Calculated properties

a shorted capacitor of tetragonal (P4mm) BaTiO3 (001) between Pt(001) electrodes, 21 cation planes thick, ending in TiO2, fcc Pt strained to fit the film, abrupt single-domain model, planes counted from the interface that the polarization points away from by r²SCAN+rVV10 (remark: not checked against measurements) -> cation–anion polar displacement along the film normal in cation plane 19 0.10 Å, cation–anion polar displacement along the film normal in cation plane 20 0.06 Å, cation–anion polar displacement along the film normal in cation plane 21 0.13 Å
tetragonal PbTiO3(001) film (space group P4mm) between two short-circuited RuO2-terminated SrRuO3(001) electrodes, 21 cation planes thick, ending in PbO, cubic perovskite SrRuO3 strained to fit the film, abrupt single-domain model, planes counted from the interface that the polarization points away from by r²SCAN+rVV10 (remark: not checked against measurements) -> cation–anion polar displacement along the film normal in cation plane 19 0.35 Å, cation–anion polar displacement along the film normal in cation plane 20 0.26 Å, cation–anion polar displacement along the film normal in cation plane 21 0.34 Å